Simulation summary

compound, space group, case, functional, e²qQ/h of ⁷³Ge [MHz], spin-up minus spin-down electron count in the atom's Voronoi cell [electrons]
α-quartz GeO2, P3121, "N on O's site next to N on O's site, charge +1, spin 1/2, about C1 symmetry, nucleus: Ge with 3 O at 1.72 to 1.75 Å and 1 N at 1.96 Å, 3.04 Å from the atom with the most spin", PBEsol on HSE06 geometries, -29.5, 0.013